DFT results

When interstitial H (charge 0; as H on metal; nearest metals Zn at 1.8 Å, Ga at 2.4 Å, Ga at 2.6 Å, Ga at 3.1 Å and Ga at 3.3 Å) in amorphous 1:3:2 indium-gallium-zinc oxide is calculated with HSE (remark: not checked against measurements; a learned potential made the glass), the negative-U indicator E(q) − [E(q+1) + E(q−1)]/2, positive if this form is never stable, counting only the hydride at -1 is 2.14 eV.